DFT results

wurtzite GaN (P63mc), Zn on Ga's site next to interstitial F, charge 0, C1 symmetry | r²SCAN (remark: the structure may be metastable in r2SCAN) | length of the F–N bond at the defect center in a supercell of 72 lattice sites with single-k-point sampling 1.526 Å | net integrated spin magnetization 0 μ_B